Formula & Space group & Method & Maximum local spin magnetic moment μ$_{spin}$ within a sphere [Bohr magnetons] & Mean spin-splitting energy over the uppermost 1 eV of the occupied bands [eV] & Average spin splitting in the lowest 1 eV of unoccupied states [eV] & Energy by which the best altermagnetic configuration is favored over the best non-altermagnetic one [meV per magnetic atom] \\
\hline
Tl2MnF5·H2O & Cmcm & r2SCAN+U+rVV10 & 3.28 & 0.014 & 0.001 & -0.2 \\